[GGA-PBE] ZrSiC2 (R3m) (remark: doubtful: it includes the strain energy of another functional's geometry): ΔHf = -0.01 eV per atom
[PET-OMAD-S (machine-learned potential)] CuPt-ordered InP0.5As0.5: ΔHf = -0.20 eV per atom
[RPBE] BaIn4 (I4/mmm): ΔHf = -0.35 eV per atom
[PET-OMAD-S (machine-learned potential)] cubic TiC: ΔHf = -0.93 eV per atom [observed: formation enthalpy -183.5 kJ/mol (298 K)]
[LDA] SiTiC (Cmmm) (remark: doubtful: it includes the strain energy of another functional's geometry): ΔHf = -0.10 eV per atom
[PET-OMat-S (machine-learned potential)] NbMo5Pt2 (P-4m2): ΔHf = -0.17 eV per atom
[GGA-PBEsol] LaAlO3 (P-6m2): ΔHf = -2.79 eV per atom [observed: LaAlO3 (perovskite, R-3c): formation enthalpy -3.7345 eV/atom (298 K)]
[SevenNet-l3i5 (machine-learned potential)] CaCAs2 (R-3m) (remark: doubtful: it relaxed to a cell whose proportions differ from the given one's by over 8%): ΔHf = 0.14 eV per atom
[GGA-PBEsol] MgAlSi (P4/nmm): ΔHf = -0.04 eV per atom
[optB88-vdW] TiMoN (I4_1md) (remark: doubtful: it includes the strain energy of another functional's geometry): ΔHf = -1.07 eV per atom
[GGA-PBEsol] TiNbGe (P3m1): ΔHf = -0.11 eV per atom
[r²SCAN] Ga3P2As (I-4m2): ΔHf = -0.49 eV per atom